First-principles data

α-PbO2-type germania (001) surface, 9.6 Å thin film; SevenNet-0 (machine-learned potential); surface energy σ: 1.0 J/m²
CuSnO₂, antimony dopant on a copper site (SbCu) in a sheet, 25% Sb doping; r2SCAN meta-GGA (remark: doubtful: the average over energy may be far from the value at the Fermi level itself, and can even change the other way); D(E) averaged from about 0.4 eV below to about 0.4 eV above EF: 0.163 states/eV per atom
PdSb2 (Pa-3), (111) surface, 11.2 Å film; DFT (PBEsol); work function Φ: 4.4 eV
PbO (P4/nmm), sheet, 3 layers; rVV10; cleavage energy Ecl: 0.5 J/m²